When La3Si3Sb (P2/m) is calculated with r2SCAN, the V/N is 28.1 Å³ per atom.
We ran r2SCAN on Ba2BeO3 (P-1) and found that its V/N is 15.6 Å³ per atom.
We ran r2SCAN on ZnVN2 (zinc vanadium nitride) (I-42d, No. 122) and found that its V/N is 11.4 Å³ per atom.
When Na9Ni7Al12O36 (sodium nickel aluminum oxide) (C2/m, No. 12) is calculated with r2SCAN, the V/N is 10.3 Å³ per atom.
When CaFe2O3 (calcium iron oxide) (Pmmn, No. 59) is calculated with r²SCAN+U, the V/N is 11.5 Å³ per atom.
When ScAsO4 (I41/a) is calculated with r2SCAN, the V/N is 10.3 Å³ per atom.
We ran r2SCAN on ZnCr4N5 (zinc chromium nitride) (I4/m, No. 87) and found that its V/N is 9.0 Å³ per atom.
We ran r²SCAN+rVV10 on MoP4 (Pmc21) (no spin) and found that its V/N is 17.4 Å³ per atom.